DFT results

- CaPd$_2$NiGa$_4$ in No. 166, Pt dopant on a Pd site, site fraction 1/8: MACE-MPA-0 (machine-learned potential) substitutional energy -0.24 eV
- cubic Hf3N4 in I-43d, Bi substituting for Hf, 1 in 12: MS0 (remark: doubtful: it includes the strain energy of another functional's geometry) substitutional energy 8.26 eV
- stannite copper zinc germanium sulfide, Sn dopant on a Cu site, site fraction 1/10: DFT-HSE06 (remark: doubtful: it includes the strain energy of another functional's geometry) substitutional energy 3.26 eV
- omega-tungsten diboride, vanadium dopant on a W site, site fraction 1/16: DFT-r2SCAN substitutional energy -1.38 eV
- Zr$_6$FeSi$_2$ in No. 157, Zn dopant on a Si site, site fraction 1/6: DFT-PBEsol substitutional energy 1.71 eV
- In2GaP2Sb in Cm, Zn substituting for In (next to 3 P and 1 Sb), 1 in 12: DFT-r2SCAN substitutional energy 0.19 eV
- LiIrSn$_4$ in No. 69, Au dopant on a Li site, site fraction 1/4: DFT-HSE06 (remark: doubtful: it includes the strain energy of another functional's geometry) substitutional energy 1.30 eV
- Li2NbVSe4 in P-6m2, Na substituting for Li, 1 in 8: DFT-HSE06 substitutional energy 0.55 eV
- Rb$_2$AuBi in No. 63, Mn dopant on an Au site, site fraction 1/8: MACE-MPA-0 (machine-learned potential) substitutional energy 1.54 eV
- Sc$_4$Co$_3$Zn in No. 123, Al dopant on a Zn site, site fraction 1/4: PET-OMat-S (machine-learned potential) substitutional energy -0.13 eV
- Ag$_2$GaAl$_4$ in No. 166, Pb dopant on an Ag site, site fraction 1/8: r2SCAN+SOC (remark: doubtful: it includes the strain energy of another functional's geometry) substitutional energy 1.58 eV
- Ga$_3$AlAs$_3$Sb in No. 160, P dopant on an As site (site 2 of 3), site fraction 1/12: SCAN (remark: doubtful: it includes the strain energy of another functional's geometry) substitutional energy -0.04 eV
- Ba$_2$Cd$_2$As$_3$ in No. 12, Al dopant on a Cd site (site 2 of 2), site fraction 1/12: DFT-PBEsol substitutional energy 0.03 eV
- RuAsO4 in I41md, S substituting for O (next to 2 As and 1 Ru), 1 in 16: DFT-r2SCAN substitutional energy 3.20 eV
- stannite copper cadmium germanium selenide in No. 121, Pd dopant on a Ge site, site fraction 1/5: DFT-r2SCAN substitutional energy 1.21 eV
- Y$_2$ScIn$_3$Se$_6$ in No. 12, Pb dopant on an In site (site 2 of 2), site fraction 1/12: SevenNet-0 (machine-learned potential) substitutional energy 0.04 eV